DFT results

| compound | symmetry | theory | remark | result |
|---|---|---|---|---|
| Tl3IBr2 | Immm | BEEF-vdW | doubtful | harmonic mean of the directional hole effective masses 0.521 m0 |
| CdPb2S2Se | Cm, No. 8 | SCAN | - | harmonic mean of the directional hole effective masses 0.541 m0 |
| RbSbTe2 | R3m, No. 160 | r²SCAN | - | harmonic mean of the directional hole effective masses 1.023 m0 |
| GaIn2LuN4 | P3m1, No. 156 | MS0 | - | harmonic mean of the directional hole effective masses 0.607 m0 |
| S2SeSr4Te | Cmmm, No. 65 | r²SCAN | - | harmonic mean of the directional hole effective masses 0.483 m0; maximum zone-centre vibrational frequency of the computational cell 200.0 1/cm; mixing enthalpy with respect to Cmmm Sr4SeTe3 and Cmmm Sr4SeS3 49.19 meV/atom |
| CsLi2NaSe2 | P4mm, No. 99 | r²SCAN | - | harmonic mean of the directional hole effective masses 0.968 m0 |
| CdHgZn2Te4 | P-4m2 | PBEsol+D3 | - | harmonic mean of the directional hole effective masses 0.146 m0; VRH shear modulus G 11.65 GPa; modulus of elasticity (Hill average) 32.78 GPa; elastic stiffness c11 85.30 GPa; elastic stiffness c12 38.22 GPa |
| Cu2O4SiZn | C2/m, No. 12 | r²SCAN | doubtful | harmonic mean of the directional hole effective masses 2.163 m0 |
| Hg3PbSe4 | P-43m, No. 215 | GAM | - | harmonic mean of the directional hole effective masses 1.522 m0; VRH shear modulus G 6.15 GPa; modulus of elasticity (Hill average) 17.31 GPa; maximum zone-centre vibrational frequency of the computational cell 133.7 1/cm; mixing enthalpy with respect to F-43m HgSe and F-43m PbSe 21.71 meV/atom; Hill-averaged Poisson ratio 0.406 |
| Al5As4In2P3 | R3m, No. 160 | r²SCAN+D4 | - | harmonic mean of the directional hole effective masses 0.338 m0 |
| CdZn3O4 | R-3m | HLE16 | doubtful | harmonic mean of the directional hole effective masses 1.268 m0 |
| BeCdSe4Zn2 | R3m, No. 160 | GGA-PBEsol | - | harmonic mean of the directional hole effective masses 0.315 m0; VRH shear modulus G 25.86 GPa; modulus of elasticity (Hill average) 68.21 GPa; elastic stiffness c11 97.57 GPa; elastic stiffness c12 42.22 GPa |
| At3CaK | P63/mmc, No. 194 | GGA-PBEsol | - | harmonic mean of the directional hole effective masses 0.767 m0 |
| Hg2Mg2S2SeTe | Cm, No. 8 | r²SCAN | doubtful | harmonic mean of the directional hole effective masses 0.495 m0 |
| CdMgSeTe3Zn2 | Cm, No. 8 | r²SCAN | - | harmonic mean of the directional hole effective masses 0.316 m0; maximum zone-centre vibrational frequency of the computational cell 282.4 1/cm; mixing enthalpy with respect to I-42m MgCdZn2Te4 and I-42m MgCdZn2Se4 9.918 meV/atom |
| KAgCaSeS | P-1 | r²SCAN | - | harmonic mean of the directional hole effective masses 2.085 m0 |
| Ca2CdO3 | Immm, No. 71 | GGA-PBEsol | - | harmonic mean of the directional hole effective masses 1.095 m0; VRH shear modulus G 66.16 GPa; modulus of elasticity (Hill average) 168.4 GPa; Hill-averaged Poisson ratio 0.272; longitudinal sound speed in the polycrystalline material 6.493 km/s |
| CdCsO4RbZr | I-4, No. 82 | DFT-LDA | doubtful | harmonic mean of the directional hole effective masses 3.134 m0 |
| Rb2NaInF6 | I4/m | TASK | doubtful | harmonic mean of the directional hole effective masses 3.950 m0 |
| BiSb3Te4I4 | P3m1 | DFT-LDA | - | harmonic mean of the directional hole effective masses 0.509 m0; VRH shear modulus G 15.60 GPa; modulus of elasticity (Hill average) 39.26 GPa; elastic stiffness c11 58.41 GPa; elastic stiffness c12 16.81 GPa; elastic stiffness c13 16.42 GPa |
| Hf2O8SiSn | Cmmm, No. 65 | SG4 | - | harmonic mean of the directional hole effective masses 1.827 m0 |
| BrC3N | P21/m, No. 11 | vdW-DF3-opt1 | doubtful: it relaxed to a cell whose proportions differ from the given one's by over 8% | harmonic mean of the directional hole effective masses 1.275 m0 |
| Al2SSe3Zn | Cm, No. 8 | PBEsol+D3 | doubtful | harmonic mean of the directional hole effective masses 0.699 m0 |
| KPbSb | P63mc | r²SCAN | - | harmonic mean of the directional hole effective masses 0.324 m0 |
| As2Ca2CsRb | P4mm, No. 99 | GGA-PBEsol | - | harmonic mean of the directional hole effective masses 0.795 m0; VRH shear modulus G 11.06 GPa; modulus of elasticity (Hill average) 28.49 GPa; elastic stiffness c11 46.33 GPa; elastic stiffness c12 6.29 GPa |
| AlKO4Si | I-4, No. 82 | GGA-PBEsol | - | harmonic mean of the directional hole effective masses 2.500 m0; VRH shear modulus G 17.88 GPa; modulus of elasticity (Hill average) 48.41 GPa; elastic stiffness c11 117.8 GPa; elastic stiffness c12 10.67 GPa |
| Be2P2Sr | P-3m1, No. 164 | r²SCAN | - | harmonic mean of the directional hole effective masses 0.285 m0 |
| AlRbSe2 | R-3m, No. 166 | GGA-PBEsol | - | harmonic mean of the directional hole effective masses 0.532 m0; VRH shear modulus G 26.33 GPa; modulus of elasticity (Hill average) 66.43 GPa; elastic stiffness c11 82.59 GPa; elastic stiffness c12 32.73 GPa |
| BaSrAl4S4Se4 | C222 | rMGGAC | - | harmonic mean of the directional hole effective masses 0.899 m0 |
| As2BiScSe4Te2 | Cm, No. 8 | DFT-LDA | - | harmonic mean of the directional hole effective masses 0.347 m0 |
| CsHgNaTe2 | I-4m2, No. 119 | GGA-PBEsol | - | harmonic mean of the directional hole effective masses 0.132 m0; VRH shear modulus G 10.32 GPa; modulus of elasticity (Hill average) 26.15 GPa; elastic stiffness c11 38.61 GPa; elastic stiffness c12 10.39 GPa |
| Mg4GaNbO8 | F-43m | GGA-PBEsol | - | harmonic mean of the directional hole effective masses 0.994 m0; VRH shear modulus G 77.10 GPa; modulus of elasticity (Hill average) 198.2 GPa; elastic stiffness c11 231.7 GPa; elastic stiffness c12 114.5 GPa |